AuCu2Zn in Pmmm by DFT-PBEsol => average DOS within approximately ±0.2 eV of the Fermi level 0.278 states/eV per atom, average v$_{F}$ 9.902 10⁵ m/s, G$_{H}$ 38.77 GPa, E$_{Hill}$ 107.3 GPa, polycrystalline Poisson's ratio ν (Hill average) 0.384, isotropic aggregate V$_{P}$ 4.112 km s⁻¹
V$_{2}$Ru in Cmcm, No. 63 by MS-B86bl => average DOS within approximately ±0.2 eV of the Fermi level 0.644 states/eV per atom
Co$_{2}$Cu$_{5}$ in I4/mmm, No. 139 by r²SCAN+rVV10 => average DOS within approximately ±0.2 eV of the Fermi level 0.434 states/eV per atom, spin polarization near the Fermi level -38.56 %, highest spin moment of any atom 1.899 μB
TaVSi(001) in Pnma, No. 62, film 3.9 angstroms in thickness by DFT (LDA) => average DOS within approximately ±0.2 eV of the Fermi level 0.831 states/eV per atom
SrCrNiP$_{2}$(100) in I$\bar{4}$m2, No. 119, film 15.2 angstroms in thickness by DFT-PBEsol (remark: doubtful) => average DOS within approximately ±0.2 eV of the Fermi level 0.562 states/eV per atom, spin polarization near the Fermi level -5.12 %, highest spin moment of any atom 2.520 μB
Ta$_{2}$C (ditantalum carbide) in P$\bar{3}$1m, No. 162, (10$\bar{1}$0) facet, film 17.1 angstroms in thickness by SG4 => average DOS within approximately ±0.2 eV of the Fermi level 0.488 states/eV per atom
HfNb$_{2}$VC$_{4}$(100) in I4/mmm, No. 139, film 11.1 angstroms in thickness by DFT-r2SCAN => average DOS within approximately ±0.2 eV of the Fermi level 0.425 states/eV per atom
V5Pd7 in C2/m, (100) surface, 4.1 Å film by DFT-HSE06 (remark: doubtful: the cells may be in different spin or electronic states, so their differences needn't come from the stated change) => average DOS within approximately ±0.2 eV of the Fermi level 0.305 states/eV per atom